Calculated properties

At the r2SCAN level, tetragonal BLiSe2 (I-42d, No. 122) (uniaxial [001] strain of -1.5%, laterally clamped) shows a hole effective mass (harmonic mean over directions) of 0.387 m_0, a median ħω of optical transitions of 6.425 eV, an E_strain of 1.092 meV/atom and a σ (uniaxial, tension positive) of -1.176 GPa.
At the vdW-DF2 level, rhombohedral BiS3Sc (R3c, No. 161) ((0001) biaxial strain, ε = -2%) shows a hole effective mass (harmonic mean over directions) of 1.009 m_0.
According to r2SCAN, tetragonal AgLuS2 (I41md, No. 109) has a hole effective mass (harmonic mean over directions) of 0.560 m_0, a Voigt–Reuss–Hill shear modulus of 28.92 GPa, an aggregate Young's modulus Y (VRH) of 76.75 GPa, a stiffness matrix element C11 of 158.8 GPa and a stiffness matrix element C12 of 57.75 GPa.
According to r2SCAN, cubic Be3HgTe4 (P-43m, No. 215) has a hole effective mass (harmonic mean over directions) of 0.276 m_0, a Voigt–Reuss–Hill shear modulus of 29.14 GPa, an aggregate Young's modulus Y (VRH) of 74.11 GPa, a stiffness matrix element C11 of 82.91 GPa and a stiffness matrix element C12 of 39.62 GPa.
According to rSCAN, cesium sodium scandium chloride double perovskite (Fm-3m, No. 225) (remark: doubtful) has a hole effective mass (harmonic mean over directions) of 1.724 m_0.
At the LDA level, monoclinic AsSe2 (C2, No. 5) shows a hole effective mass (harmonic mean over directions) of 0.525 m_0.
According to rev-vdW-DF2, hexagonal KLaO2 (P63/mmc, No. 194) (remark: doubtful) has a hole effective mass (harmonic mean over directions) of 1.813 m_0.
At the PBEsol level, monoclinic ordered MgPbP1.5As0.5 (C2, No. 5) (remark: doubtful: the gap is so narrow that the bands may be inverted) shows a hole effective mass (harmonic mean over directions) of 0.106 m_0.